DFT results

compound & symmetry & case & method & remark & result \\
\hline
gas-phase dissociation In(vinyl)2⁺ → In(vinyl) + C2H3⁺ & - & - & ωB97M-V//ωB97X-D3(BJ) & not checked against measurements & energy of dissociation at 0 K 3.93 eV \\
adsorbed BCl3 on W(110) & - & - & detailed balance with unit sticking on r2SCAN+rVV10//rev-vdW-DF2 & the same calculation in rev-vdW-DF2 missed its lab check on binding energies & base-10 logarithm of the desorption rate constant in s⁻¹ at 200 °C -8.1; base-10 logarithm of the desorption rate constant in s⁻¹ at 300 °C -3.8; base-10 logarithm of the desorption rate constant in s⁻¹ at 400 °C -0.9 \\
bare Mo(110) surface & - & O atom (bonded to H and C, and to 2 Mo of the surface) of intact adsorbed iPrOH, at a coverage of 0.89/nm² & r2SCAN+rVV10 & - & internuclear distance of the oxygen-hydrogen bond 0.97 Å; internuclear distance of the oxygen-carbon bond 1.49 Å; minimum adsorbate–substrate bond length d(O–Mo) 2.35 Å; d_max(O–Mo) to the surface 2.38 Å; perpendicular height above the outermost heavy atom of the adsorbate-free substrate 2.0 Å \\
α-cristobalite SiO2(101) with 4.9 Si-H per nm² & - & etch step (*O)3SiH + HF(g) → (*O)3SiF + H2(g) (HF replacing H), 1.63 nm² cell & HSE06-D3(BJ)//r2SCAN+rVV10 & not checked against measurements & energy of adsorption before reaction (negative = favourable) -0.26 eV; energy of the separated products relative to the separated reactants -1.33 eV; ΔE (separated reactants → adsorbed products) -1.40 eV; desorption energy E_des of the volatile product 0.08 eV \\
a-InGaZnO (In:Ga:Zn = 4:1:1) & - & metal atom (of those within 4 Å) whose 1s level changes most at an O vacancy (charge +2) & LAK ΔSCF on r2SCAN geometries & not checked against measurements; a learned potential made the glass; most sites include a lasting rearrangement of the glass & 1σ spread of the In 3d core-level binding-energy shift over 13 sites where that atom is In 0.41 eV \\
low-density a-InGaZnO4 (ρ = 5.24 g/cm³) & - & O atom (bonded to 1 Ga and 2 Zn; 3.07 Å from the defect) at an O vacancy (charge +2; the missing O was bonded to 2 Ga and 1 Zn; nearest metals Zn at 2.8 Å, Ga at 3.0 Å, Ga at 3.1 Å, Ga at 3.1 Å and Zn at 3.1 Å) & LAK on r2SCAN geometries & such values missed their lab check; a learned potential made the glass; includes a lasting rearrangement of the glass; the sign means little, as η is near 1 & ¹⁷O NMR quadrupolar coupling parameter C_Q -4.85 MHz \\
reaction GaHCl2(g) → GaCl2(g) + H(g) & - & - & CCSD(T)//ωB97X-D3(BJ) & not checked against measurements & dissociation energy at 0 K 3.33 eV \\
α-Al2O3 & R-3c & Br on O's site, charge +1, no free-carrier scattering, 1e20 defects/cm³ & HSE06 (partly with r2SCAN force constants) + T-matrix and Boltzmann transport & the same calculation in r2SCAN missed its lab check on dopants that give free carriers; the defect's scattering is probably a little low & ⟨τph-def⁻¹⟩ at 2 THz 1.2 ns⁻¹; ⟨τph-def⁻¹⟩ at 3 THz 10 ns⁻¹; ⟨τph-def⁻¹⟩ at 4 THz 170 ns⁻¹; ⟨τph-def⁻¹⟩ at 6 THz 220 ns⁻¹; ⟨τph-def⁻¹⟩ at 8 THz 160 ns⁻¹; ⟨τph-def⁻¹⟩ at 12 THz 180 ns⁻¹ \\
Si(100)-(2×1), with one H on each dimer atom & - & C atom (in C5H6F3O2; bonded to 2 C and O) of reacted trifluoroacetylacetone (enol) (turned into C5H6F3O2 (with H from the slab, on Si)), coverage 0.85 per nm² & r2SCAN ΔSCF on r2SCAN+rVV10 geometries & its lab check passed, but had no case like this; other products may be lower & carbon 1s ionisation energy referred to the adsorbate-free surface's vacuum level after calibration against a single measured line 291.15 eV \\
gaseous IrH(PF3)4⁻ & - & doublet, anion of: hydridotetrakis(trifluorophosphine)iridium & ωB97X-D3(BJ) & - & widest angle at iridium between two Ir–P bonds 120 degrees \\
anatase (TiO2) & - & titanium-site tin, ground-state structure at each charge state q & HSE & an unsure charge correction; the supercell may bias an open shell's anisotropy; not checked against measurements & change in charged-state formation energy at EF = VBM, q = +1, hydrostatic ΔV/V = +1.5% -163 meV; ΔE_form (+2% biaxial strain, (001) plane, q = +1, EF at VBM) -162 meV; formation energy at +1% strain under [100] uniaxial stress relative to the unstrained crystal, charge state +1, energetically most favourable orientation, Fermi level at the valence band maximum -66 meV \\
a-InGaZnO (In:Ga:Zn = 2:1:2) & - & In atom (neighbours O at 2.05, 2.07, 2.16 and 2.23 Å; nearest metal Zn at 2.98 Å; 2.13 Å from the defect) with the most spin in its sphere at an O vacancy (charge +1; the missing O was bonded to 1 In, 1 Ga and 1 Zn; nearest metals In at 2.1 Å, Zn at 2.2 Å, Ga at 2.5 Å, Zn at 3.4 Å and Zn at 3.5 Å) & HSE06 on r2SCAN geometries & a learned potential made the glass; it may ionize in a larger cell; this form is never the stable one in HSE06 & s-like net spin within the atom's PAW radius 0.115 electrons; p component of the local spin magnetization in the PAW sphere 0.078 electrons; nd↑ − nd↓ in the atom's PAW sphere 0.007 electrons \\
bare MgO(100) & - & N atom (bonded to 2 C and Si) of intact adsorbed SiH3(NiPr2), coverage 0.71 per nm² & HSE06 ΔSCF on r2SCAN+rVV10 geometries & its lab check passed, but had no case like this & nitrogen 1s ionisation energy referred to the adsorbate-free surface's vacuum level after calibration against a single measured line 402.33 eV \\
Cu2SnTe3 & Imm2 & geometry optimized at the r²SCAN level, axis convention a < c < b & PBEsol + Boltzmann transport with a constant mean free path & the same calculation in r2SCAN missed its lab check; without dispersion, so weakly bound layers or chains may lie too far apart; it has a gap, or nearly one, in some functional, so may be no metal; so anisotropic that a polycrystal's value can lie far from the mean & apparent carrier concentration from the magnitude of the mean Hall coefficient at 295 K 0.519 ×10²² cm⁻³; Hall mobility at 295 K divided by the mean free path in nm 0.867 cm2/V·s \\
gaseous Si(nPr)Cl2 & - & name: dichloro(propyl)silicon & PBE0-D3(BJ)//ωB97X-D3(BJ) & not checked against measurements & ionisation energy (vertical) 8.22 eV; IE_ad 7.04 eV; electron affinity at the fixed neutral geometry 1.18 eV; first VDE of the corresponding monoanion 2.78 eV \\
substitutional P at the Si site 4.2 Å below the Si-terminated (011) surface of MnP-type RhSi & - & lattice constants ordered b < a < c & RPBE on rescaled rev-vdW-DF2 geometries & the same calculation in rev-vdW-DF2 missed its lab check on pure metals & E_subst for P replacing Si, with μ(P) = E(PH3, gas) − (3/2)E(H2, gas) and μ(Si) = E(solid Si) per atom 0.33 eV \\
the second intermediate in the aqueous cleavage of the Ge-O bond of GeF3-OSiH3 (a cluster model of SiGe's oxide) by H2O2 (keeping its O-O bond) & - & 3 further explicit waters, etchant at 1 mol/L, associative path; at this point: adduct & B3LYP-D4/C-PCM & - & d(Ge–O) for the bond to the leaving group 1.823 Å \\
(100) surface of β-ZrF4 with one ZrF4 unit added & - & reaction Zr* + F* + CH3OH(g) → Zr(OCH3)* + HF(g) at the added Zr atom (originally bonded to 6 F), simulation cell with a 1.54 nm² cross-section parallel to the surface & r2SCAN+rVV10 & not checked against measurements; a state may be metastable & ΔE of ligand uptake 0.04 eV \\
H-transfer step from adsorbed SiH2 to the Co(0001) surface, SiH2* → SiH* + H* & - & - & harmonic transition-state theory on r2SCAN+rVV10//rev-vdW-DF2 & the same calculation in rev-vdW-DF2 missed its lab check on barriers; no saddle was found on the path & log10 of the rate constant of the forward reaction in s⁻¹ at 200 °C 9.2; log10 of the rate constant of the forward reaction in s⁻¹ at 300 °C 10.1; log10 of the rate constant of the forward reaction in s⁻¹ at 400 °C 10.7; log10 of the backward rate constant in site⁻¹ s⁻¹ at 300 °C and unit coverages 8.6 \\
a-InGaZnO (In:Ga:Zn = 2:1:1) & - & In atom (bonded to 4 O; to 5 O without the defect; 2.66 Å from the defect) at an O vacancy (charge 0; the missing O was bonded to 4 In; nearest metals In at 1.9 Å, In at 2.2 Å, In at 2.6 Å, In at 2.7 Å and Zn at 3.2 Å) & LAK on r2SCAN geometries & such values missed their lab check, which had only other elements; a learned potential made the glass & ¹¹⁵In quadrupolar coupling constant C_Q -232 MHz \\
rutile GeO2 & P42/mnm & interstitial Li & DD-RSH-CAM & - & nearest-neighbor Li-O distance (charge state +1) 1.72 Å \\
a-Ta2O5 & - & reaction Ta-O + NH3 → Ta-NH2 + H-O of one molecule with one Ta-O bond, for one 1.92 Å Ta–O bond selected for low product energy, attacked Ta coordinated by 5 O, leaving O by 2 Ta, Ta–O–Ta angle 153° & r2SCAN+rVV10 & not checked against measurements; a learned potential made the glass; the search is unsure in glasses with a metal & ΔE(free molecule + empty glass → pre-reaction complex) -0.81 eV \\
ordered Hf0.5Zr0.5O2 & P2_1 & hafnium-site copper, atomically ordered alloy & r2SCAN with HSE06 band edges & a further charge may be stable; the carriers may be the host's own; a charge may not be stable; this method missed its lab check & max. stable charge state q 3 e \\
the reaction cyclo[CH(SiCl)CHCHCHCH]* → (Cp)* + SiCl* on Ni/Si-terminated NiSi(010) (axes b < a < c) & - & - & optB88-vdW//rev-vdW-DF2 & the same calculation in rev-vdW-DF2 missed its lab check & intrinsic activation energy of the surface step, from the adsorbed reactant 0.66 eV \\